Simulation summary

With HSE06 on r2SCAN geometries, we obtain for an H atom (neighbours Ga at 1.57 Å (which has 3 O); nearest O at 2.46 and 2.60 Å) at an O vacancy holding one H (charge 0; as H on metal; the missing O was bonded to 2 In and 1 Ga; nearest metals Ga at 2.1 Å, Ga at 2.3 Å, In at 2.5 Å, In at 2.7 Å and In at 3.4 Å) in a-InGaZnO4 (remark: not checked against measurements; a learned potential made the glass; it may ionize in a larger cell; this form is never the stable one in HSE06) a ¹H isotropic hyperfine parameter a of 15.4 MHz, a ¹H hyperfine coupling tensor principal component (smallest in magnitude) of 14.7 MHz, a principal ¹H hyperfine coupling constant of intermediate magnitude of 14.9 MHz and a largest-magnitude principal value of the ¹H hyperfine tensor of 16.6 MHz.
Calculations on an H atom (neighbours Ga at 1.61 Å (which has 3 O), Zn at 1.85 Å (4 O); nearest O at 2.41 and 2.73 Å) at an O vacancy holding one H (charge 0; as H on metal; the missing O was bonded to 2 Ga and 1 Zn; nearest metals Ga at 1.6 Å, Ga at 1.8 Å, Zn at 2.2 Å, Ga at 2.9 Å and Ga at 3.1 Å) in amorphous Ga-Zn oxide (Ga:Zn = 5:1) with LAK on r2SCAN geometries (remark: not checked against measurements; a learned potential made the glass; it may ionize in a larger cell; this form is never the stable one in HSE06) yield a ¹H isotropic hyperfine parameter a of 208 MHz, a ¹H hyperfine coupling tensor principal component (smallest in magnitude) of 202 MHz, a principal ¹H hyperfine coupling constant of intermediate magnitude of 206 MHz and a largest-magnitude principal value of the ¹H hyperfine tensor of 215 MHz.